First-principles data

We ran r²SCAN on the (110) face of fluorite-type CuAl2 [No. 225] (8.2 Å film) and found that its N(E) within ~0.2 eV of EF is 0.452 states/eV per atom.